{"compound": "Pd2CuIn", "space_group": "Fm-3m", "method": "PBEsol", "formation energy per atom [eV/atom]": -0.39}
{"compound": "CdGeTeO₆", "space_group": "P312", "method": "RPA@r²SCAN", "formation energy per atom [eV/atom]": -1.49}
{"compound": "Al8P5As3", "space_group": "Amm2", "method": "PET-OMat-S (machine-learned potential)", "formation energy per atom [eV/atom]": -0.57}
{"compound": "AgCu₇", "space_group": "Fm3̄m", "method": "PBEsol", "formation energy per atom [eV/atom]": 0.06}
{"compound": "Ca₂HfSe₄", "space_group": "P2₁/m", "method": "HSE06", "formation energy per atom [eV/atom]": -1.74}
{"compound": "Zr₂Rh₄NiIr", "space_group": "Cmmm", "method": "r2SCAN", "formation energy per atom [eV/atom]": -0.71}
{"compound": "Sc₅GaTe₄", "space_group": "I4/m", "method": "PET-OMat-S (machine-learned potential)", "formation energy per atom [eV/atom]": -1.03}
{"compound": "Li4HgP2", "space_group": "R-3m", "method": "MACE-MPA-0 (machine-learned potential)", "formation energy per atom [eV/atom]": -0.54}
{"compound": "Ba2TaO4", "space_group": "I4/mmm", "method": "LDA", "remark": "doubtful: it includes the strain energy of another functional's geometry", "formation energy per atom [eV/atom]": -3.22}
{"compound": "Mg₄SnTe₅", "space_group": "Imm2", "method": "r2SCAN", "formation energy per atom [eV/atom]": -0.82}
{"compound": "BeSnPBi", "space_group": "Cc", "method": "SCAN", "remark": "doubtful: it includes the strain energy of another functional's geometry", "formation energy per atom [eV/atom]": -0.02}
{"compound": "Sr₃Pb₂O₇", "space_group": "I4/mmm", "method": "MACE-MPA-0 (machine-learned potential)", "formation energy per atom [eV/atom]": -1.98}